The (11-20) surface of WC-type TaC (P-6m2) (9.1 Å film) was studied in DFT-PBE, where its work function equals 4.15 eV. Experiment gives TaC (Fm-3m) a work function of 3.8 eV.
The (111) surface of fluorite-type CoSi2 (Fm-3m) (18.6 Å film) was studied in DFT-PBEsol, where its work function equals 5.07 eV. Measurements on CoSi2 (Fm-3m) find a work function of 4.4 eV (approximate mid-value of reported values).
Within revPBE, a (111) film of Al (about 9 Å thick) is found to have a work function of 3.97 eV.
Within DFT-PBEsol, the (010) NbMn surface (Cmmm) (8.9 Å film) is found to have a work function of 4.48 eV.
Within DFT-PBE, the (100) D023 TiAl<sub>3</sub> surface (5.8 Å film) is found to have a work function of 4.42 eV.
Within DFT-PBE, the (110) β1-NiZn surface (7.7 Å film) is found to have a work function of 4.48 eV.
A (010) slab of nisbite (NiSb<sub>2</sub>) (9.4 Å film) was studied in DFT (LDA), where its work function equals 4.75 eV.
Within DFT-PBEsol, the B<sub>C</sub> defect in a sheet of C (3.12% B) (remark: doubtful) is found to have a work function of 5.03 eV.